According to r²SCAN, an In atom (bonded to 6 O at 2.13 to 2.42 Å) in amorphous phase of In-Ga-Zn-O with 10:1:1 cation stoichiometry (quenched sample no. 6, free of defects) (remark: such values missed their lab check, which had only other elements; a learned potential made the glass) has a C_Q (e²qQ/h) of ¹¹⁵In of -178 MHz and an EFG asymmetry parameter η of 0.80. According to HSE06 on r²SCAN geometries, an In atom (bonded to 5 O; 3.78 Å from the defect) at an O vacancy (charge 0; the missing O was bonded to 1 In and 2 Ga; nearest metals Ga at 1.5 Å, Ga at 1.7 Å, In at 2.7 Å, Ga at 3.3 Å and Zn at 3.6 Å) in amorphous phase of In-Ga-Zn-O with 3:2:1 cation stoichiometry (remark: such values missed their lab check, which had only other elements; a learned potential made the glass; the sign means little, as η is near 1) has a C_Q (e²qQ/h) of ¹¹⁵In of -204 MHz.